First-principles data

[transition-state theory on rev-vdW-DF2//r²SCAN+rVV10] bare TiN(100), MoF6 adsorbed on a full inhibitor layer of butanethiol (bound by BuSH → C4H9S* + ½ H2; 5.6 per nm²), less one molecule per cell,, 1.78 nm² cell, gas at 10 Pa (remark: not checked against measurements; it binds more strongly between the inhibitors; the adsorbed precursor is ionized, so this holds only at about one per cell; the reference layer relaxed to a lower form; with estimated vibrations): log10 θ_eq of the intact molecule at 400 °C, neglecting reactions = -5.5
[transition-state theory on r²SCAN+rVV10] bare W(110), tricarbonyl(2,3-dimethylbutadiene)ruthenium adsorbed, 1.13 nm² cell, gas at 10 Pa: log10 θ_eq of the intact molecule at 250 °C, neglecting reactions = 0.0